First-principles data

an optimally tuned hybrid (PBE-based) run on zinc orthoperiodate (Zn5I2O12) (No. 201) finished: tuned percentage of short-range HF exchange = 26.0 %, Wannier function spread (tuning orbital) = 0.87 Å²
r2SCAN run on InTa6C3Se6 (P-31m) finished: average volume per atom = 19.9 A^3/atom
r2SCAN run on Ge7SbO15F(1-11) surface (No. 1) finished: specific surface energy = 0.62 J m⁻²
r2SCAN run on Ge3SiO(10-10) surface (No. 143) (remark: may be polar) finished: specific surface energy = 1.19 J m⁻²